compound & symmetry & system & functional & remark & result & experiment \\
\hline
ordered AgZnInTe$_{1.5}$Se$_{1.5}$ & P1, #1 & - & HISS & - & volume 28.9 Å³ per atom & - \\
Mg$_2$Pd$_3$Sn$_2$ & R3m, #160 & - & WC & - & volume 18.5 Å³ per atom & - \\
Zr$_2$C & P$\bar{3}$1m, #162 & - & r²SCAN+SOC & - & volume 17.0 Å³ per atom & - \\
Fr$_4$ZnAsP & R3m, #160 & - & PBEsol & doubtful: the gap is so narrow that the bands may be inverted & electron effective mass 0.20 electron masses & - \\
h-BN & - & [11$\bar{2}$0]–[0001] shear strain: +1.2% & rVV10 & - & energy relative to the unstrained cell 0.031 meV/atom; shear stress 0.058 GPa & - \\
Sn$_2$CSi & P$\bar{6}$m2, #187 & - & HSE06 & - & volume 21.3 Å³ per atom & - \\
Y$_6$InBiO$_2$ & Fm$\bar{3}$m, #225 & - & HSE12s & - & bulk modulus 85 GPa & - \\
Cu2O & Pn-3m & - & r²SCAN & - & lattice constant a 4.246 Å; density 6.208 g/cm³; mean distance to the nearest neighbour 1.839 Å; shortest distance from Cu to another atom 1.839 Å & a = 4.25 Å, density = 6.1 g/cm³ (cuprite, specific gravity) \\